Task: estimate the HSE06 result for W$_2$P$_3$ (C2/m) (remark: doubtful: it includes the strain energy of another functional's geometry).
Answer: enthalpy of formation -0.41 eV per atom

Task: estimate the r2SCAN+D3(BJ) result for Sr$_3$CaPd$_4$Cu$_2$Ge$_6$ (Cm) (remark: doubtful: it includes the strain energy of another functional's geometry).
Answer: enthalpy of formation -0.64 eV per atom

Q: What does r²SCAN give for Hf$_4$Zr$_2$VSb$_2$ (Amm2)?
A: The enthalpy of formation is -0.39 eV per atom.

Task: estimate the GGA-PBEsol result for SrGeSe3 (C2/m).
Answer: enthalpy of formation -0.92 eV per atom

Task: estimate the MACE-MPA-0 (machine-learned potential) result for ZrNbSn$_2$Te$_2$Se$_6$ (Pm) (remark: doubtful: it includes the strain energy of another functional's geometry).
Answer: enthalpy of formation -0.58 eV per atom

Q: What does LDA give for La$_3$Bi$_7$ (Cmmm) (remark: doubtful: it includes the strain energy of another functional's geometry)?
A: The enthalpy of formation is -0.65 eV per atom.

Task: estimate the r2SCAN+rVV10 result for Y$_2$ScAg (P4/mmm).
Answer: enthalpy of formation -0.10 eV per atom

Task: estimate the MACE-MPA-0 (machine-learned potential) result for Zn6GeO8 (Fm-3m).
Answer: enthalpy of formation -1.53 eV per atom

Task: estimate the BEEF-vdW result for La$_2$RhNiB$_2$N$_2$ (P-4m2).
Answer: enthalpy of formation -1.04 eV per atom

Q: What does r²SCAN give for AuIn$_4$Sb (R-3m)?
A: The enthalpy of formation is -0.13 eV per atom.

Q: What does rev-vdW-DF2 give for Sn$_4$S$_4$Te$_3$Se (Pm)?
A: The enthalpy of formation is -0.30 eV per atom.

Q: What does GGA-PBEsol give for LiGaO2 (I-42d)?
A: The enthalpy of formation is -2.06 eV per atom.